crystal  space group  system  functional  net spin moment of the cell [μB]  largest spin moment on one atom [μB]
magnesium scandium vanadium oxide Mg2ScVO6  R3  neutral Mg monovacancy (site 1 of 2), 40-atom simulation cell  r²SCAN  1.997  0.592
α-PbO2  Pbcn  Fe-on-Pb substitution, 25% Fe doping  r²SCAN  2.078  1.795